N at the Σ5 (001) twist grain boundary in bcc Mo, interstitial, 1.01 solute atoms per nm²; r2SCAN; nearest-neighbor N-Mo distance (shortest) 2.11 Å; net atomic charge of the N solute from Bader analysis -1.50 e; change in grain boundary normal expansion with respect to the clean boundary 0.04 Å
hydroxylated α-Al2O3(0001), with 15.3 bridging OH per nm², Hf atom (bonded to 4 O, and to 3 O of the surface) of intact adsorbed Hf(OMe)4, coverage 0.73 per nm²; r2SCAN+rVV10; d_min(Hf–O) 1.99 Å; largest bonded Hf–O distance 2.05 Å; smallest r(Hf–O) to a substrate atom 2.38 Å; max. Hf-O bond length (adsorbate-substrate) 2.58 Å; height relative to the topmost heavy atom of the surface before adsorption 2.0 Å
wurtzite CdS, cobalt-for-cadmium substitution; HSE06 (remark: this method missed its lab check); only stable charge state 0.00 e
non-crystalline InGaZnO4, O atom (bonded to 1 In, 1 Ga and 2 Zn; 2.98 Å from the defect) at an O vacancy holding one H (charge +1; as H on metal; the missing O was bonded to 1 In and 3 Zn; nearest metals Zn at 1.8 Å, Zn at 2.0 Å, In at 2.2 Å, Zn at 2.6 Å and Ga at 3.3 Å); r2SCAN (remark: not checked against measurements; a learned potential made the glass; without the cell's charged background, about 0.2 eV higher per unit of positive charge; with the core hole its sign may differ); O 1s binding energy shift in the initial-state approximation, relative to the O mean in the pristine film 0.34 eV; O 1s binding energy shift in the initial-state approximation, relative to the same atom without the defect 0.19 eV
amorphous SiO2 with 4.1 OH per nm², reaction O-H* + Hf(MeCp)2Me2 → O-Hf(MeCp)Me2* + MeCpH (Hf(MeCp)2Me2 = dimethylbis(methylcyclopentadienyl)hafnium), 1.45 nm² cell; HSE06-D3(BJ)//r2SCAN+rVV10 (remark: not checked against measurements; one patch of a glass that a learned potential made; the slab has a lower form); energy of the adsorbed products relative to the separated reactants -1.18 eV; reaction energy to the fully separated products, referenced to the separated reactants -0.36 eV; gaseous product desorption energy 0.83 eV
H-covered Si0.75Ge0.25(001)-2×1, coherently strained to Si (−1.0% in-plane strain), reaction SiCl2(g) + H* → SiHCl2* (insertion in a surface bond) at a surface Si atom, 2.36 nm² slab cell; HSE06-D3(BJ)//r2SCAN+rVV10 (remark: not checked against measurements; one random arrangement of the alloy); binding energy before reaction (negative if bound) -0.94 eV; E_rxn (product vs. separated reactants) -2.17 eV
amorphous gallium zinc oxide with an atomic Ga:Zn ratio of 1:5, 11 O atoms (those within 4 Å of the defect) at an O vacancy (charge 0; the missing O was bonded to 4 Zn; nearest metals Zn at 1.5 Å, Zn at 1.7 Å, Zn at 2.0 Å, Zn at 2.1 Å and Zn at 2.8 Å); r2SCAN (remark: not checked against measurements; a learned potential made the glass); mean initial-state chemical shift in O 1s binding energy with respect to the same sites in the defect-free host 0.08 eV
gas-phase dissociative electron attachment e⁻ + tBuCl → CH3CCl(CH2)CH3⁻ (as loosely held pieces) + H, parent molecule: tert-butyl chloride; B2GP-PLYP-D3(BJ)//ωB97X-D3(BJ) (remark: not checked against measurements); thermodynamic threshold energy at 0 K 1.17 eV